DFT results

- Pt8Fe2Mn [C2/m]: PBEsol formation enthalpy -0.19 eV/atom
- CsH2I [Pmmn]: PBEsol formation enthalpy -0.85 eV/atom
- AgLaCaTe3 [P21/m]: PBEsol formation enthalpy -1.23 eV/atom
- Pt2ScSi [Cmcm]: SevenNet-0 (machine-learned potential) formation enthalpy -1.16 eV/atom